Formula	Symmetry	System	Functional	Remark	Result
SrNiIn4	Cmcm, #63	geometry optimized at the r²SCAN level, axis convention a < c < b	GGA-PBEsol	-	vF (Fermi-surface average) 7.59 ×10⁵ m/s
InGaZnO4 in the amorphous state	-	O atom (neighbours Zn at 1.97 Å (which has 4 O), Zn at 2.05 Å (4 O), Zn at 2.06 Å (5 O), In at 2.09 Å (5 O)), quenched sample no. 1, free of defects, convolved with a 1 eV broadening function, energies calibrated on the observed peak of ZnO	r2SCAN with half a core hole	such values missed their lab check; a learned potential made the glass	leading-edge position of the O K-edge XAS at σ_abs = 0.25 Mb 531.91 eV; normalized first moment of the O K-edge XAS spectrum over 528–548 eV 538.66 eV; O K-edge XAS peak position (1st of 3 peaks) 534.9 eV; position of the 2nd of 3 oxygen K-edge absorption peaks 537.1 eV; E_peak (O K-edge absorption, peak 3 of 3) 543.6 eV
Ce-doped polar orthorhombic ZrO2 (Pca2₁) with Ce on 12.5% of cation sites	-	(001) thin film under -2% epitaxial strain, equal biaxial, one Zr28Ce4O64 SQS supercell, single-domain, Cartesian 1 along the longest lattice vector of the polar cell, 3 along +P with fluorite as the zero of polarization	r2SCAN+rVV10	not checked against measurements	piezoelectric coefficient e33 -1.08 C m⁻²; piezoelectric coefficient e31 -0.57 C m⁻²; piezoelectric coefficient e32 -1.87 C m⁻²; piezoelectric coefficient e15 0.04 C m⁻²; piezoelectric coefficient e24 0.85 C m⁻²
zinc blende AlN co-doped with 4.17% Mg and 4.17% Sn on the cation sites	-	0 GPa, Al44Mg2Sn2N48 quasirandom supercell, single configuration	DFT-LDA	not checked against measurements	a lattice parameter 4.377 Å
amorphous In-Ga-Zn oxide (In:Ga:Zn = 3:1:1)	-	Ga atom (neighbours O at 1.80, 1.84, 1.88 and 1.88 Å; nearest metal Zn at 2.83 Å; 2.07 Å from the defect) at an O vacancy (charge +2; the missing O was bonded to 3 In and 1 Ga; nearest metals Ga at 2.1 Å, In at 2.5 Å, In at 2.5 Å, In at 2.7 Å and In at 3.3 Å)	HSE06 ΔSCF on r2SCAN geometries	not checked against measurements; a learned potential made the glass; without the cell's charged background, about 0.2 eV higher per unit of positive charge	gallium 2p core-level binding energy minus its mean value in the film without defects 0.37 eV
MFM capacitor at 0 V (ferroelectric: Pca21 HfO2 (001), both electrodes: Si-terminated WSi2 (001))	-	8 cation planes thick, tetragonal WSi2 strained to fit the film, abrupt single-domain model, polarization counted from cubic fluorite, planes counted from the interface that the polarization points away from	r2SCAN+rVV10	not checked against measurements	g(EF) for cation layer 1 0.076 per eV per cation; g(EF) for cation layer 2 0.0028 per eV per cation; g(EF) for cation layer 3 0.00019 per eV per cation; g(EF) for cation layer 4 1.4e-05 per eV per cation; g(EF) for cation layer 5 2.4e-05 per eV per cation; g(EF) for cation layer 6 0.00033 per eV per cation
amorphous TiO2 with 4.1 OH per 100 Å² of surface	-	reaction O-H* + Hf(NMe2)4 → O-Hf(NMe2)3* + HNMe2 (Hf(NMe2)4 = tetrakis(dimethylamido)hafnium) at a full inhibitor layer of pyridine (bound by pyridine + H* → C5H6N*; 1.4 per nm²), less one molecule per cell,, 1.46 nm² of surface per supercell	optB88-vdW//r2SCAN+rVV10	not checked against measurements; one patch of a glass that a learned potential made	energy of the adsorbed products relative to the separated reactants -3.41 eV; reaction energy to the fully separated products, referenced to the separated reactants -1.97 eV
SiCl2I2 adsorbed on Ni/Si-terminated NiSi(111)	-	-	r2SCAN+rVV10//rev-vdW-DF2	the same calculation in rev-vdW-DF2 missed its lab check	energy of adsorption (negative = exothermic) -0.73 eV; reaction energy of formation from gaseous HCl, SiH4, HI and H2 -3.71 eV
thermal ALD of MoSi2 on Si-terminated tetragonal MoSi2(112) from MoBr4, then SiH4	-	doses: 10 Pa for 2 s then 100 Pa for 10 s, with 5 s purges	a mean-field microkinetic model on RPBE//rev-vdW-DF2 (worse than guessing on published processes)	this model missed its lab check; growth from the precursor alone may be false; some by-products' volatility is assumed; saturation is unsure, as dense layers rebuild the surface; no growth of MoSi2; that may be false, as this functional puts deposition too far uphill	net growth per cycle (GPC) of Mo at 200 °C 0.00 atoms/nm²; net growth per cycle (GPC) of Si at 200 °C 0.00 atoms/nm²; net growth per cycle (GPC) of Mo at 300 °C 0.00 atoms/nm²; net growth per cycle (GPC) of Si at 300 °C 0.00 atoms/nm²; net growth per cycle (GPC) of Mo at 400 °C -0.013 atoms/nm²; net growth per cycle (GPC) of Si at 400 °C -0.027 atoms/nm²
reaction Ti(N(CH3)2)2Cl2(g) + Al(CH3)3(g) + 3/2 H2(g) → TiAl(s) + 2 CH3NCH2(g) + 3 CH4(g) + 2 HCl(g)	-	-	ωB97M-V with measured sublimation enthalpies and rev-vdW-DF2's formation energy of the solid	this method missed its lab check	heat of reaction at 298 K (ΔH) 2.53 eV
clean (100)-oriented TiN surface	-	reaction [C5H7O2]* + WCl5 → Cl* + [C5H7O2]WCl4* at a full inhibitor layer of acetylacetone (enol) (bound by Hacac → C5H7O2* + ½ H2; 3.4 per nm²), 1.78 nm² of surface per supercell	r2SCAN+rVV10	-	Bader charge of the reacting Ti atom at the transition state 1.93 e; Bader charge of the reacting O atom at the transition state -1.18 e; Bader charge of the reacting W atom at the transition state 2.04 e; Bader charge of the reacting Cl atom at the transition state -0.65 e
polar orthorhombic (Pca21) ZrO2 with La on 12.5% of the cation sites and compensating vacancies on 3.12% of the O sites, with the dopants filling adjacent cation planes in turn, normal to the polar phase's a axis	-	stress-free, Zr28La4O62 cell	HSE06 hybrid DFT	not checked against measurements; the polar phase is strongly distorted; a more distorted form of the stress-free polar phase is lower	a lattice parameter 5.313 Å; b 5.149 Å; lattice parameter c 5.147 Å
SiO2 on Si(001)	-	O atom (bonded to 2 Si at 1.61 to 1.64 Å with an angle of 152°; 2.1 Å from the defect's centre; 0.9 Å into the amorphous SiO2 from the interface) at an O vacancy (charge 0; 0.3 Å into the Si from the interface) in a stack	PBEsol ΔSCF on HSE06 geometries	atoms' shifts narrowly missed their lab check; one small model of the interface	change in the same atom's O 1s binding energy on introducing the defect -0.12 eV; initial-state O 1s binding energy shift relative to the same atom in the defect-free structure 0.05 eV; final-state contribution to the O 1s core-level shift relative to the same atom without the defect -0.17 eV
gas-phase dissociative ionization e⁻ + i-C3F7CN → CF3CF(CF2)CN + F⁺ + 2 e⁻	-	parent molecule: heptafluoroisobutyronitrile	PBE0-D3(BJ)//ωB97X-D3(BJ)	-	thermodynamic energy threshold E_thr at 0 K 22.54 eV
free-standing defect-free H-phase WSe2 monolayer with one Co adatom, at 4% biaxial tensile strain	-	-	HSE06+rVV10 on r2SCAN+rVV10 geometries	not checked against measurements	out-of-plane migration barrier through the layer, starting at the deepest site 1.22 eV
decomposition of *CCHCHCCHC to *CHCCHCHC and *C on I-modified Rh(111) (I adatom coverage 3.0 nm⁻²)	-	slab area 1.01 × 10⁻¹⁴ cm² per cell	r2SCAN+rVV10//rev-vdW-DF2	not checked against measurements; the slab's lower magnetic state isn't used	ΔE of reaction with adsorbates at infinite separation -0.09 eV
aminated monoclinic HfO2(001), with 3.8 bridging NH2 and 3.8 bridging OH per nm², after adsorbing 1.9 HCl per nm²	-	1.05 nm² cell	r2SCAN+rVV10	a rebuilt layer, which a real surface needn't reach; the starting surface has a lower form	⟨q_Bader⟩ before modification, surface Hf sites taking up 1 added Cl 2.68 e; post-modification mean Bader charge of surface Hf bound to 1 added Cl 2.69 e; mean length of the intact back bonds to N, O before the modification (surface Hf bonded to 1 Cl of the added atoms) 2.130 Å; mean length of the intact back bonds to N, O after the modification (surface Hf bonded to 1 Cl of the added atoms) 2.162 Å
ligand exchange reaction [Cu(H2O)6]²⁺ + C2H6O2 → [Cu(C2H6O2)(H2O)5]²⁺ + H2O in water	-	ligand, in any protonation state: ethylene glycol	PBE0-D3(BJ)/SMD//B3LYP-D4 with no outer waters	the same calculation in ωB97M-V/SMD missed its lab check; the method's mean absolute error on like measurements is 8.8 log units	log10 of the stability constant at 25 °C 0.5
clean Al(111)	-	Ga atom (in C2H6Ga; bonded to 2 C, and to 2 Al of the surface) of reacted GaMe3 (split into C2H6Ga (on Al) and CH3 (on Al)), adsorbed at a surface density of 0.91 × 10¹⁴ per cm²	r2SCAN ΔSCF on r2SCAN+rVV10 geometries	its lab check passed, but had no case like this; its calibration, in a metal, may not carry over; other products may be lower	Fermi-referenced Ga 2p3/2 XPS binding energy calibrated to a single measured peak 1116.19 eV
an isolated pair of neutral Co and Pd atoms	-	lowest electronic state found, head-on collision, by centre-of-mass energy	scalar-relativistic MP2	not checked against measurements	distance of closest approach at 1 eV 1.827 Å; distance of closest approach at 30 eV 1.276 Å; distance of closest approach at 100 eV 1.033 Å; distance of closest approach at 300 eV 0.813 Å; distance of closest approach at 1000 eV 0.605 Å; distance of closest approach at 3000 eV 0.4312 Å
gaseous MoClBr2⁻	-	quintet, anion of: dibromochloromolybdenum	ωB97X-D3(BJ)	-	vibrational zero-point energy 0.060 eV
Si(100)-(2×1), with one H on each dimer atom	-	C atom (in C5H3F6O2; bonded to H and 2 C) of reacted hexafluoroacetylacetone (enol) (turned into C5H3F6O2 (with H from the slab, on Si)), coverage 0.85 per nm²	r2SCAN ΔSCF on r2SCAN+rVV10 geometries	its lab check passed, but had no case like this; other products may be lower	EB(C 1s) (adsorbate-free surface E_vac = 0, calibrated to one experimental line) 289.47 eV
gas-phase formation of Ga(CH3)2I and Al(CH3)I2 from Ga(CH3)3 and AlI3 via ligand exchange	-	-	ωB97X-D3(BJ)	-	change in entropy from reactants to products at 298 K and 1 bar 24.6 J/(mol K); ΔZPE of reaction 1.3 kJ mol⁻¹
Ir(211)-mediated conversion of Ir(acac)(CO)* to Ir(CO)* and acac*	-	acac: acetylacetonate	RPBE//rev-vdW-DF2	the barrier may be too low, as DFT didn't follow the whole path	activation energy from the adsorbed reactant 0.07 eV